DFT results

* NiSi2 [Fm-3m, no. 225], interstitial Sn (Sn_i): r2SCAN (remark: not checked against measurements; it pushes an atom of Si off its site) solution energy of Sn relative to bulk Sn 5.79 eV
* ordered Hf0.5Zr0.5O2 [Pc, no. 7], Ga–vacancy complex (Ga_Hf–V_O), polar orthorhombic phase, Hf and Zr in alternate (001) planes, charge -2, spin 1/2, on the O site with 2 Hf and 1 Zr at a mean 2.11 Å, about C1 symmetry, nucleus: Ga with 2 O at 1.97 to 2.04 Å, part of the defect, 3.05 Å from the atom with the most spin: DD-PBE0 on HSE06 geometries (remark: the isotropic part lacks core polarization) isotropic hyperfine parameter a(⁶⁹Ga) 653 MHz, b(⁶⁹Ga) (axial hf term, A∥ = a + 2b) 54.9 MHz
* amorphous oxide of In and Ga in the atomic ratio 1:5, O atom (bonded to 2 In and 1 Ga; 2.69 Å from the defect) at an O vacancy (charge +2; the missing O was bonded to 1 In and 2 Ga; nearest metals Ga at 2.1 Å, In at 2.3 Å, Ga at 3.1 Å, Ga at 3.5 Å and In at 3.6 Å): HSE06 on r2SCAN geometries (remark: such values missed their lab check; a learned potential made the glass) ¹⁷O C_Q -5.66 MHz
* adsorbed Cl atom on Si-terminated tetragonal MoSi2(112) in the presence of preadsorbed I (5.6 atoms nm⁻²), slab area 1.24 × 10⁻¹⁴ cm² per cell: rev-vdW-DF2 (remark: the surface itself rearranges; the search may have missed a lower arrangement of the layer) nearest-neighbour Cl_ads–Si_surf distance 2.10 Å
* diamond-cubic Ge [Fd-3m], P on Ge's site next to P on Ge's site, net spin 0 μB at charge +2 and 1 μB at charge +1: HISS (remark: the pair isn't bound at some charges; this method missed its lab check) (2+/+) level relative to the valence band maximum 0.34 eV, (2+/+) level's depth below the conduction band minimum 0.72 eV
* hydrogenated amorphous silicon, with 10% H (modelled as H12Si108), one H2 molecule, at one cell's bottleneck, in a ring of 13 Si atoms, centred 1.4 Å from the nearest atom of the undisturbed glass, closest contact H to H 1.62 Å: r2SCAN on r2SCAN+rVV10 geometries (remark: not checked against measurements; a learned potential made the glass; for the intact gas, which may also react with the glass) permeation activation energy EP (maximum along the most favorable pathway through the glass, measured from the free gas) 0.95 eV, diffusion barrier (highest point on the lowest-barrier path through the glass, relative to the lowest-energy site) 0.86 eV
* clean rutile-TiO2(110) slab, Mo atom (in F4Mo; bonded to 4 F, and to 2 O of the surface) of reacted MoF6 (split into F4MoO (with O from the slab, on O and Ti) and 2 × F (on Ti)), θ = 0.87 nm⁻²: r2SCAN ΔSCF on r2SCAN+rVV10 geometries (remark: its lab check passed, but had no case like this; its calibration, in a metal, may not carry over; other products may be lower; less sure, as electrons probably drifted into a level that the hole pulls down; functionals disagree widely; less sure for a transition metal in a compound) Mo 3d5/2 binding energy (referenced to the vacuum level of the adsorbate-free surface, calibrated to one measured line) 239.01 eV
* Zn_In with added H near the a-HfO2/a-In2O3 interface, within non-crystalline In2O3, 3.1 Å from interface no. 1: HISS (remark: one site in one model; involves a charge at which the stack's own anions bond to each other; its depth differs with its charge; the same calculation in HSE06 missed its lab check) thermodynamic transition level ε(+2/0) relative to the valence band maximum of amorphous In2O3 1.71 eV